Computed values

Crystal & System & Functional & Remark & Result \\
\hline
a single Ag adatom at a B step (with a triangular microfacet) of Ir(111) & - & r²SCAN+rVV10 & - & nearest-neighbor Ir distance at the step foot 2.75 Å; Bader charge at the step's foot 0.21 e; absolute Hirshfeld spin magnetic moment at the base of the step 0.00 μB \\
amorphous In-Zn oxide (In:Zn = 1:2) & Zn atom (neighbours O at 1.94, 1.97 and 1.98 Å; H at 1.66 Å; nearest metal Zn at 2.86 Å; 1.66 Å from the defect) at an O vacancy holding one H (charge -1; as H on metal; the missing O was bonded to 2 In and 2 Zn; nearest metals Zn at 1.9 Å, In at 2.1 Å, Zn at 2.4 Å, In at 2.5 Å and Zn at 2.9 Å) & HSE06 ΔSCF on r²SCAN geometries & not checked against measurements; a learned potential made the glass; it may ionize in a larger cell; metals trap two of the electrons, and in HSE06 such forms are almost never as stable as charge +1; includes a lasting rearrangement of the glass; without the cell's charged background, about 0.2 eV higher per unit of positive charge & Zn 2p XPS binding energy shift vs. the mean over Zn atoms in the defect-free film 0.26 eV \\